Simulation summary

With PBEsol, we obtain for substitutional Zn on the Al site in Sr3TaAl2O9 (space group P-3m1) (1 in 6) a DOS near E_F (about ±0.4 eV) of 0.466 states/eV per atom.

Calculations on substitutional Se on the P site in Y8As4P3S (space group R-3m) (1 in 6) with HSE06 yield a DOS near E_F (about ±0.4 eV) of 0.171 states/eV per atom.